{"compound": "cubic YRuRhSn", "space_group": "F-43m", "system": "(1 1 0) surface plane, 6.9 Å thick film", "method": "LDA", "work function Φ [eV]": 3.72}
{"compound": "hexagonal BaIr2Ga9", "space_group": "P6/mmm", "system": "Pt replacing Ir, substitution level 1/4", "method": "SevenNet-0 (machine-learned potential)", "substitutional energy [eV]": -0.22}
{"compound": "hexagonal MgCN2 (magnesium cyanamide)", "space_group": "P6_3/mmc", "system": "In replacing Mg, substitution level 1/18", "method": "PBEsol", "computed largest eigenvalue gap in the neighborhood of the Fermi level [eV]": 2.342, "computed energy of the lowest unoccupied state relative to the highest occupied state [eV]": 0.000}
{"compound": "cubic MgPtCuIn", "space_group": "F-43m", "system": "Ni replacing Cu, substitution level 1/8", "method": "PBEsol+DMFT", "largest local d moment surviving at long times in the paramagnet [Bohr magnetons]": 0.126, "maximum short-time (τ = 0) d-shell moment [Bohr magnetons]": 0.920}
{"compound": "orthorhombic MoP2 (molybdenum diphosphide)", "space_group": "Cmc2_1", "system": "(1 0 0) surface plane, 7.8 Å thick film", "method": "r2SCAN+rVV10", "surface energy σ [J m⁻²]": 2.71}
{"compound": "monoclinic MoGaO3", "space_group": "C2/c", "system": "(0 1 0) surface plane, 9.1 Å thick film", "method": "r2SCAN", "remark": "not the ground state; doubtful: the cell's symmetry or starting geometry may have kept it from a lower structure", "VBM depth below vacuum [eV]": 5.07}
{"compound": "CaPt2AlSi", "space_group": "P4/nmm", "system": "(100) surface, 8.3 Å film", "method": "optB88-vdW", "DOS within ~0.2 eV of EF [states/eV per atom]": 0.489}
{"compound": "Ba2SnBi2", "space_group": "Cmc21", "system": "(100) surface, 9.4 Å film", "method": "PBEsol", "VBM depth below vacuum [eV]": 3.01}
{"compound": "triclinic ScAu3O6", "space_group": "P-1", "system": "P replacing O (site 2 of 3), dopant: P, 5.56%", "method": "r2SCAN", "lattice constant a [Å]": 4.353, "length of lattice vector b [Å]": 5.829, "c lattice constant [Å]": 5.883, "average distance from the dopant site to its 3 nearest neighbors [Å]": 2.044, "ΔV_atom/V_atom [%]": 2.716}
{"compound": "Rh4CuAl3", "space_group": "Pmmm", "system": "Co substituting for Rh (next to 8 Al and 6 Rh), 1 in 16", "method": "r2SCAN", "lattice constant a [Å]": 2.964, "length of lattice vector b [Å]": 4.179, "c lattice constant [Å]": 8.362, "average distance from the dopant site to its 14 nearest neighbors [Å]": 2.710, "ΔV_atom/V_atom [%]": -0.782}
{"compound": "orthorhombic CrPtPdNi", "space_group": "F222", "system": "W replacing Cr, substitution level 1/8", "method": "PBEsol+DMFT", "largest local d moment surviving at long times in the paramagnet [Bohr magnetons]": 3.420, "maximum short-time (τ = 0) d-shell moment [Bohr magnetons]": 3.682}
{"compound": "monoclinic Bi3SbTe6", "space_group": "P2_1/m", "system": "(0 1 0) surface plane, 8.6 Å thick film", "method": "BEEF-vdW", "computed band gap [eV]": 0.86}
{"compound": "tetragonal WMo14Al", "space_group": "P4/mmm", "system": "neutral interstitial O atom, 32-atom host supercell", "method": "PBEsol", "DOS within ~0.4 eV of EF [states/eV per atom]": 0.578}
{"compound": "triclinic Sn2PbGe2STe4", "space_group": "P1", "method": "PBEsol", "median optical transition energy [eV]": 1.518, "mixing energy relative to Sn2Ge3STe4 and Sn2Pb3STe4 in the Cm structure [meV/atom]": -0.031}
{"compound": "hexagonal Co6SiGe2", "space_group": "P-62m", "system": "Al replacing Ge, substitution level 1/6", "method": "PBEsol", "DOS within ~0.4 eV of EF [states/eV per atom]": 1.271, "spin polarization P close to the Fermi level [%]": -49.28, "maximum spin magnetic moment on a single atom [Bohr magnetons]": 0.929}
{"compound": "monoclinic Pt2Ni5", "space_group": "C2/m", "system": "(0 0 1) surface plane, 5.7 Å thick film", "method": "PBEsol", "DOS within ~0.2 eV of EF [states/eV per atom]": 1.671, "spin polarization P close to the Fermi level [%]": -64.25, "maximum spin magnetic moment on a single atom [Bohr magnetons]": 0.847}